Simulation summary

compound, method, remark, work of interfacial separation [J m-2]
VTc(110) on Si₂CN₄(100), r²SCAN+rVV10, this method failed a lab check: work of separation, 2.33
PtTe₂(0001) on AlN(0001)A, r²SCAN+rVV10, this method failed a lab check: work of separation, 0.93